{"compound": "gas-phase reaction HfCpCl3 + C6H5OH → Hf(OC6H5)Cl3 + CpH", "system": "second reactant: a molecular model of a phenolic hydroxyl; surface modeled: an oxidised carbon mask, or a resist", "method": "PW6B95-D3(BJ)//ωB97X-D3(BJ)", "remark": "not checked against measurements", "activation enthalpy at 298 K relative to the separated reactants on the singlet surface [kJ mol⁻¹]": 84.2}
{"compound": "the gas-phase reaction Ge2H6 → GeH(GeH3) + H2", "method": "ωB97M-V//PBE0-D3(BJ)", "remark": "this method missed its lab check", "ΔH‡_298K for a single step [kJ mol⁻¹]": 189.8, "Gibbs activation energy of the one-step reaction at 298 K and 1 bar [kJ mol⁻¹]": 183, "Gibbs activation energy of the one-step reaction at 500 K and 1 bar [kJ mol⁻¹]": 179, "Gibbs activation energy of the one-step reaction at 700 K and 1 bar [kJ mol⁻¹]": 174}
{"compound": "gas-phase reaction AlH2(EtCp) → AlH2(CH3) + cyclo[C(CH2)CHCHCHCH]", "method": "r2SCAN-D4//PBE0-D3(BJ)", "remark": "the same calculation in ωB97M-V missed its lab check on main-group barriers; a bond opens before this saddle, over an unknown barrier", "activation enthalpy ΔH‡ at 298 K, one step [kJ mol⁻¹]": 178.6}
{"compound": "the gas-phase reaction TiH(NMe2)3 → Ti(NMe2)2 + HNMe2", "method": "CCSD(T)//PBE0-D3(BJ)", "remark": "not checked against measurements; the saddle lies below the separated products; the products need a change of spin", "ΔH‡_298K for a single step [kJ mol⁻¹]": 205.9}
{"compound": "the gas-phase reaction Hf(CH3)2Cp2 + C6H5OH → Hf(OC6H5)(CH3)Cp2 + CH4", "system": "second reactant: a molecular model of a phenolic hydroxyl; surface modeled: an oxidised carbon mask, or a resist", "method": "PBE0-D3(BJ)//ωB97X-D3(BJ)", "remark": "not checked against measurements", "activation enthalpy at 298 K relative to the separated reactants on the singlet surface [kJ mol⁻¹]": 18.4}
{"compound": "gas-phase reaction Pt(CH2CHCH2)2 → Pt + CH2CHCH2CH2CHCH2", "method": "ωB97M(2)//PBE0-D3(BJ)", "remark": "the same calculation in ωB97M-V missed its lab check on main-group barriers; the saddle lies below the separated products; the products need a change of spin", "activation enthalpy ΔH‡ at 298 K, one step [kJ mol⁻¹]": 226.0}
{"compound": "gas-phase reaction AlMe2(OtBu) → AlMe2(OH) + Me2C=CH2", "method": "ωB97M(2)//PBE0-D3(BJ)", "remark": "not checked against measurements", "ΔH‡_298K for a single step [kJ mol⁻¹]": 255.3}
{"compound": "the gas-phase abstraction Al(CH3)2Cl + CH3 → Al(CH2)(CH3)Cl + CH4", "method": "ωB97M-V//ωB97X-D3(BJ)", "remark": "this method missed its lab check on activation energies", "Δ‡H at 298 K (doublet PES, referenced to separated reactants) [kJ mol⁻¹]": 46.8}
{"compound": "the gas-phase reaction Al(CH3CH(CH2)CH3)2Cl → AlH(CH3CH(CH2)CH3)Cl + CH3C(CH2)CH3", "method": "r2SCAN+rVV10//PBE0-D3(BJ)", "remark": "the same calculation in ωB97M-V missed its lab check on main-group barriers; the saddle lies below the separated products", "activation enthalpy ΔH‡ at 298 K, one step [kJ mol⁻¹]": 91.0}
{"compound": "gas-phase reaction Cu(hfac)2 → Cu(hfac)(CF3) + CF3C(O)CHCO", "system": "hfac: hexafluoroacetylacetonate", "method": "PBE0-D3(BJ)", "remark": "the same calculation in ωB97M-V missed its lab check on main-group barriers; a bond opens before this saddle, over an unknown barrier", "activation enthalpy ΔH‡ at 298 K, one step [kJ mol⁻¹]": 248.8, "activation entropy at 298 K and 1 bar (one step) [J/(mol K)]": 14}
{"compound": "gas-phase reaction Hf(NiPr2)(OMe)3 → Hf(NHiPr)(OMe)3 + propene", "method": "ωB97M-V//PBE0-D3(BJ)", "remark": "not checked against measurements", "ΔH‡_298K for a single step [kJ mol⁻¹]": 281.1, "Gibbs activation energy of the one-step reaction at 298 K and 1 bar [kJ mol⁻¹]": 281, "Gibbs activation energy of the one-step reaction at 500 K and 1 bar [kJ mol⁻¹]": 282, "Gibbs activation energy of the one-step reaction at 700 K and 1 bar [kJ mol⁻¹]": 282}
{"compound": "gas-phase reaction Si(OCH3)3(CH2CH2CH3) + Si(CH3)(OSiH3)3 → Si(CH3)(OCH3)2(CH2CH2CH3) + Si(OCH3)(OSiH3)3", "system": "second reactant: a molecular model of a methyl; surface modeled: a low-k organosilicate", "method": "PBE0-D3(BJ)//ωB97X-D3(BJ)", "remark": "not checked against measurements", "activation enthalpy at 298 K relative to the separated reactants on the singlet surface [kJ mol⁻¹]": 198.3}
{"compound": "gas-phase reaction Al(EtCp)I2 → AlHI2 + cyclo[C(CHCH3)CHCHCHCH]", "method": "PBE0-D3(BJ)", "remark": "the same calculation in ωB97M-V missed its lab check on main-group barriers; the saddle lies below the separated products; a bond opens before this saddle, over an unknown barrier", "activation enthalpy ΔH‡ at 298 K, one step [kJ mol⁻¹]": 182.0, "activation entropy at 298 K and 1 bar (one step) [J/(mol K)]": -4}
{"compound": "the gas-phase silylation MoO2Cl2 + Si2Cl6 → MoO2(SiCl3)Cl + SiCl4", "method": "PBE0-D3(BJ)//ωB97X-D3(BJ)", "remark": "not checked against measurements", "activation enthalpy at 298 K relative to the separated reactants on the singlet surface [kJ mol⁻¹]": 213.9}
{"compound": "gas-phase reaction WF4 + SiH4 → WHF3 + SiH3F", "method": "r2SCAN-D4//PBE0-D3(BJ)", "remark": "not checked against measurements; the products need a change of spin; oxidative addition wasn't searched", "enthalpy of activation, ΔH‡, at T = 298 K for a single step, with separated reactants as the zero of enthalpy [kJ mol⁻¹]": 42.3}
{"compound": "gas-phase reaction Mo(EtCp)2H2 + H2 → Mo(EtCp)H3 + EtCpH", "method": "r2SCAN-D4//PBE0-D3(BJ)", "remark": "not checked against measurements; the saddle lies below the separated products; the products need a change of spin; oxidative addition wasn't searched", "enthalpy of activation, ΔH‡, at T = 298 K for a single step, with separated reactants as the zero of enthalpy [kJ mol⁻¹]": 260.3}
{"compound": "gas-phase abstraction Nb((CH3)3CN)(N(CH3)2)3 + H → Nb((CH3)3CN)(CH3NCH2)(N(CH3)2)2 + H2", "method": "PW6B95-D3(BJ)//ωB97X-D3(BJ)", "remark": "the same calculation in ωB97M-V missed its lab check on activation energies", "Δ‡H at 298 K (doublet PES, referenced to separated reactants) [kJ mol⁻¹]": 3.4}
{"compound": "the gas-phase reaction Ru(CH2CHCH2)2(cod) → Ru(cod) + CH2CHCH2CH2CHCH2", "system": "cod: 1,5-cyclooctadiene", "method": "rev-vdW-DF2//PBE0-D3(BJ)", "remark": "the same calculation in ωB97M-V missed its lab check on main-group barriers; the saddle lies below the separated products", "activation enthalpy ΔH‡ at 298 K, one step [kJ mol⁻¹]": 232.9}
{"compound": "gas-phase reaction SiH2Br2 + NH3 → SiH2Br(NH2) + HBr", "method": "r2SCAN-D4//PBE0-D3(BJ)", "remark": "not checked against measurements; the saddle lies below the separated products; the barrier from the reactants' complex may be much higher", "enthalpy of activation, ΔH‡, at T = 298 K for a single step, with separated reactants as the zero of enthalpy [kJ mol⁻¹]": 9.8}
{"compound": "gas-phase reaction SbH2(NiPr2) → SbH3 + iPrN=CMe2", "method": "PBE0-D3(BJ)", "remark": "not checked against measurements", "ΔH‡_298K for a single step [kJ mol⁻¹]": 246.4, "entropy of activation at 298 K and 1 bar (one step) [J/(mol K)]": -7}
{"compound": "gas-phase reaction TeH(OEt) → TeH(OH) + C2H4", "method": "PBE0-D3(BJ)", "remark": "not checked against measurements", "ΔH‡_298K for a single step [kJ mol⁻¹]": 231.0, "entropy of activation at 298 K and 1 bar (one step) [J/(mol K)]": 4}
{"compound": "gas-phase reaction TeH(iPr) → TeH2 + propene", "method": "ωB97M(2)//PBE0-D3(BJ)", "remark": "not checked against measurements", "ΔH‡_298K for a single step [kJ mol⁻¹]": 221.2}
{"compound": "gas-phase silylation Co(tmeda)Cl2 + Si2H6 → Co(tmeda)(SiH3)Cl + SiH3Cl", "system": "tmeda: tetramethylethylenediamine", "method": "PW6B95-D3(BJ)//ωB97X-D3(BJ)", "remark": "not checked against measurements", "ΔH_act at 298 K (quartet PES, separated reactants as zero) [kJ mol⁻¹]": 108.4}
{"compound": "vapor-phase conversion of SiH₂I₂ and Zn(C₂H₅)₂ into SiHI₂CH₂CH₃ and ZnH(C₂H₅) by exchange of ligands", "method": "ωB97M-V//ωB97X-D3(BJ)", "remark": "not checked against measurements", "activation enthalpy at 298 K relative to the separated reactants on the singlet surface [kJ mol⁻¹]": 113.5}